DFT results

Calculations on Ni2IrCu2Zn2 in C2/m with r2SCAN yield a product of resistivity and electron mean free path along the least favourable axis of 17.8 ×10⁻¹⁶ Ω m².

With r2SCAN+rVV10, we obtain for BaAg2Cl8 in I422 a me* (DOS) of 1.9 mₑ, a conduction band effective density of states Nc at 300 K of 6.8e+19 per cm³, an E_CB2 − E_CB1 of 0.36 eV, a mh of 3.8 mₑ, a mh* (DOS) of 7.2 mₑ and an effective DOS Nv (T = 300 K) of 4.9e+20 per cm³.

Calculations on Mg7(HPO4)4(PO4)2 in P-1 with r2SCAN yield an elastic stiffness C11 of 225 GPa, an elastic stiffness C12 of 63.5 GPa, an elastic stiffness C13 of 52.4 GPa, an elastic stiffness C22 of 201 GPa, an elastic stiffness C23 of 70.3 GPa and an elastic stiffness C33 of 167 GPa.

With r2SCAN, we obtain for IrPd2Al3 in P4/mmm a NN Ir–Al separation of 2.60 Å and a NN Pd–Al separation of 2.63 Å.

With r2SCAN+U, we obtain for Tl2Np2O7 in C2/m a ΔEf of -2.4 eV/atom.

Calculations on CsKZnI4 in P21/m with r2SCAN+rVV10 yield a mean net atomic charge of Cs from Bader analysis of 0.84 e, a mean net atomic charge of K from Bader analysis of 0.85 e, a mean net atomic charge of Zn from Bader analysis of 0.79 e and a mean net atomic charge of I from Bader analysis of -0.62 e.

Calculations on Ca4MgIn in C2/m with r2SCAN yield a small-sphere absorption in water over the 400–700 nm range of 47 μm²/μm³ and a small-sphere absorption in water over the 700–1350 nm range of 4.6 μm²/μm³.

Calculations on LaIrCuGa5 in Imm2 with r2SCAN yield a plasma frequency ωp of 4.36 eV, a root mean square (RMS) electron velocity on the Fermi surface of 6.20 ×10⁵ m/s, a ρ0λ product of 16.9 ×10⁻¹⁶ Ω m², a minimum plasma energy ħω_p of 3.73 eV, a max. plasma freq. of 4.72 eV and a ρλ product along the best axis of 13.5 ×10⁻¹⁶ Ω m².

Calculations on Sr2CuTeO6 in I4/m with r2SCAN yield an energy separation to the next valence band of the same spin of 0.26 eV.

Calculations on BaSi2B2O8 in Pnma with r2SCAN yield a shear modulus of 59.5 GPa, a Young's modulus of elasticity of 142 GPa, a transverse contraction ratio of 0.19, a density of 3.75 g/cm^3, a K of 65.0 GPa and a universal elastic anisotropy index of 0.84.

Calculations on Ba20Al5Ru7O44 in Pm with r2SCAN yield a ΔEf of -2.6 eV/atom.

Calculations on LaRhZn in Pnma with r2SCAN yield an average interband ε₂ between 800 and 2500 nm of 38.

Calculations on La3Bi5O12 in I-43m with r2SCAN yield a Bi 6p orbital occupancy per atom of 1.5, a centre of gravity of the occupied Bi 6p states with respect to the top of the valence band of -2.87 eV, an O 2p orbital occupancy per atom of 4.9 and a centre of gravity of the occupied O 2p states with respect to the top of the valence band of -1.80 eV.

Calculations on SrCaSn2 in Pmc21 with r2SCAN yield an average Bader volume per Sr atom of 21.9 Å^3, an average Bader volume per Ca atom of 17.2 Å^3 and an average Bader volume per Sn atom of 45.8 Å^3.

Calculations on ZrVAl6 in P4/mmm with r2SCAN yield a Zr-4d N(EF) per eV per Zr atom of 0.56, a V-3d N(EF) per eV per V atom of 0.92 and an Al-3p N(EF) per eV per Al atom of 0.074.

Calculations on RTP in Pna2_1 with r2SCAN yield a c-axis electron effective mass of 3.6 mₑ, an effective electron mass in the b direction of 7.8 mₑ and a me*[100] of 22 mₑ.

With r2SCAN, we obtain for antimony-121 Mössbauer spectra of Hf6GeSb2 in P-62m a Sb isomer shift relative to InSb of 2.61 mm/s, an eQV_zz(Sb) of -0.99 mm/s, an electric field gradient Vzz at Sb of 2.25 ×10²¹ V/m² and a (Vxx − Vyy)/Vzz at the Sb site of 0.00.

With r2SCAN, we obtain for LaRhTiO6 in C2 a depth of the opposite-spin VBM below the overall VBM of 0.18 eV and an opposite-spin conduction band edge above the CBM of 1.92 eV.

With r2SCAN, we obtain for B2 ScMg a R at λ = 450 nm of 55 %, a R at λ = 550 nm of 58 %, a R at λ = 633 nm of 56 % and a R at λ = 650 nm of 55 %.

With r2SCAN, we obtain for Mn2CoGa in Imm2 an elastic stiffness C44 of 46.9 GPa, an elastic stiffness C55 of 129 GPa and an elastic stiffness C66 of 130 GPa.

With r2SCAN, we obtain for Pd3Au2Ga in Cmmm a V/N of 16 Å^3/atom.

Calculations on BaCu3Zn9 in C2/m with r2SCAN yield an average Bader volume per Ba atom of 23.8 Å^3, an average Bader volume per Cu atom of 14.5 Å^3 and an average Bader volume per Zn atom of 15.5 Å^3.

With r2SCAN shifted to the HSE06 gap, we obtain for Na2TlPuF6 in R3 a photon energy at which the direct absorption coefficient reaches 1 μm⁻¹ of 4.37 eV, a theoretical absorption onset energy minus bandgap of 0.57 eV, a photon energy at which the direct absorption coefficient reaches 10 μm⁻¹ of 6.97 eV, a linear absorption coefficient (direct transitions, 589 nm) of 0.00 per μm and a η_max of an ideal 0.5 μm thick solar cell (direct transitions only) of 0.1 %.

With r2SCAN, we obtain for Sc2NiIn in P4/mmm (remark: metallic, and in good metals electrons carry most of the heat) a K/μ of 2.07, a longitudinal sound velocity vL of 5.06 km s⁻¹, a transverse elastic wave velocity vt of 2.74 km s⁻¹, an average sound velocity of 3.06 km s⁻¹, a characteristic Debye temperature Θ of 342 K and a κ_min of 0.82 W m-1 K-1.